First-principles data

Calculations on Al2VTi in I4/mmm with HISS yield a cell volume per atom of 14.9 Å3/atom. With optPBE-vdW, we obtain for Cu9Au2Ag in P-3m1 an E_f of 0.00 eV per atom. Calculations on TaGeSi in Fdd2 with DFT (PBEsol) yield a density of electronic states g(E) within roughly 0.2 eV on either side of the Fermi level of 0.351 states/eV per atom, a ħω_p (directional average) of 4.342 eV and a ρ × λ (directional average) of 16.00 10⁻¹⁶ Ω m². With DFT (r2SCAN), we obtain for AlCdSbSe in R3m an E_f of -0.54 eV per atom. With DFT (r2SCAN), we obtain for Cu2SrO2 in I4_1/amd (uniaxial strain ε = +1% along [001]) a softest optical mode frequency at q = 0 (negative if unstable) of 56.97 cm^-1, a mean clamped-ion dielectric constant of 5.535, an orientationally averaged refractive index in the long-wavelength limit of 2.353 and an extraordinary minus ordinary refractive index of -0.078. With DFT (PBEsol), we obtain for ordered Sr0.5Ba0.5O2 in C2/m (remark: doubtful: two programs disagree under PBEsol) a computed bandgap energy of 2.30 eV. Calculations on MoW3O12 in P4 with MACE-MPA-0 (machine-learned potential) yield a cell volume per atom of 14.4 Å3/atom. Calculations on In4Y3LaO12 in Pm with DFT-LDA (remark: doubtful: it includes the strain energy of another functional's geometry) yield an enthalpy of mixing ΔH_mix from the Pnma end members LaInO3 and YInO3 of 6.381 meV atom⁻¹. With DFT (PBEsol), we obtain for AuAgLu2Ba2Se2Te4 in Amm2 an E_f of -1.30 eV per atom. Calculations on TaNbC in P2_1/m with DFT (PBEsol) yield a longitudinal acoustic velocity (polycrystalline average) of 6.035 km s⁻¹, a shear sound speed (polycrystalline) of 3.296 km s⁻¹ and an elastic-constant Debye temperature TD of 457.2 K. With DFT (PBEsol), we obtain for Fe3Ge in Pm-3n (remark: without LO-TO splitting) a highest phonon wavenumber at q = 0 (without LO–TO splitting) of 365 cm^-1. With PBEsol+DMFT, we obtain for FeLuY2O in P4/mmm (15 GPa) a computed bandgap energy of 0.00 eV. Calculations on Ba2GeSe4 in Ama2 (-2.4% equibiaxial strain in (001)) with DFT (r2SCAN) (remark: without LO-TO splitting) yield a highest phonon wavenumber at q = 0 (without LO–TO splitting) of 280 cm^-1. With WC, we obtain for LuScTi4Co6 in I4/mmm (remark: doubtful: it includes the strain energy of another functional's geometry) an E_f of -0.36 eV per atom. With DFT (r2SCAN), we obtain for Ru3CoY2P4 in C222 (+1% equibiaxial strain in (001)) a density of electronic states g(E) within roughly 0.2 eV on either side of the Fermi level of 0.477 states/eV per atom, an elastic strain energy of 3.272 meV atom⁻¹ and a mean in-plane stress σ∥ (positive = tensile) of 3.391 GPa. With hybrid DFT (HSE06), we obtain for PtMgLaGe2 in I-4m2 a C33 of 174.5 GPa, a C44 of 72.21 GPa, a Poisson's ratio νH in the Hill approximation of 0.249, a longitudinal acoustic velocity (polycrystalline average) of 4.643 km s⁻¹, a shear sound speed (polycrystalline) of 2.683 km s⁻¹ and an elastic-constant Debye temperature TD of 327.0 K. With SCAN, we obtain for PtRh2LuB in P4/mmm a density of electronic states g(E) within roughly 0.2 eV on either side of the Fermi level of 0.053 states/eV per atom. Calculations on Pd8Zr in I4/mmm with AM05 (remark: doubtful: it includes the strain energy of another functional's geometry) yield an E_f of -0.42 eV per atom. Calculations on ordered Mg0.4Zn0.6Te in R3m with DFT (PBEsol) yield a softest optical mode frequency at q = 0 (negative if unstable) of 25.26 cm^-1, a mean clamped-ion dielectric constant of 7.506 and an orientationally averaged refractive index in the long-wavelength limit of 2.740. Calculations on BAl2P3 in Immm with PET-OMAD-S (machine-learned potential) (remark: without LO-TO splitting) yield a highest phonon wavenumber at q = 0 (without LO–TO splitting) of 362 cm^-1. With DFT (PBEsol), we obtain for Al5CuMoNb in Pmm2 a density of electronic states g(E) within roughly 0.2 eV on either side of the Fermi level of 0.333 states/eV per atom, a Hill-averaged shear modulus GH of 98.46 GPa, an E_VRH of 240.7 GPa, a Poisson's ratio νH in the Hill approximation of 0.222, a longitudinal acoustic velocity (polycrystalline average) of 7.128 km s⁻¹ and a shear sound speed (polycrystalline) of 4.260 km s⁻¹. Calculations on Ca2SeH2 in I4/mmm with SCAN0 yield a computed bandgap energy of 3.94 eV. Calculations on Pt3Rh in Pm-3m with PET-OMAD-S (machine-learned potential) yield a cell volume per atom of 14.6 Å3/atom. Calculations on Pb2BiNbO6 in C2/m with HLE17 yield a hole effective mass (harmonic mean over directions) of 0.567 m0.